Computed values

When WGeSi (#107) is calculated with GGA-PBEsol (remark: doubtful: the average over energy may be far from the value at the Fermi level itself, and can even change the other way), the density of states within about 0.4 eV of the Fermi level is 0.195 states/eV per atom.